Simulation summary

## YZr4N4 [I4/m], C substituting for N, 1 in 16
HSEsol results
N(E) within ~0.4 eV of EF: 0.275 states/eV per atom

## cubic perovskite BaNbO3 [Pm-3m], Zn substituting for Nb, 1 in 8
r2SCAN+D3(BJ)-ATM results
remark: doubtful
N(E) within ~0.4 eV of EF: 0.282 states/eV per atom

## copper aluminium diselenide [P42/m]
DFT-r2SCAN results
calculated largest energy gap near the Fermi level: 2.741 eV
calculated gap between the highest occupied and lowest unoccupied levels: 2.741 eV
experiment: CuAlSe2 (I-42d): band gap = 2.6 eV

## Ag2AlBa4Zn [Pmm2]
PET-OMat-S (machine-learned potential) results
formation enthalpy: -0.20 eV atom⁻¹

## calcium tungsten oxide [I41/amd], (100) facet, 3.7-Å-thick slab
TASK results
E_vac − E_CBM: 1.66 eV

## La3Pd [Pnma], (100) facet, 10.8-Å-thick slab
DFT-HSE06 results
calculated band-gap energy: 0.00 eV

## Mg3S7Zn4 [Cm], F_i[0] center, 42-atom supercell, elemental reference states
r2SCAN+rVV10 results
defect formation energy: -2.28 eV

## Al2GaP2Sb [Imm2]
DFT (LDA) results
calculated largest energy gap near the Fermi level: 0.673 eV
calculated gap between the highest occupied and lowest unoccupied levels: 0.673 eV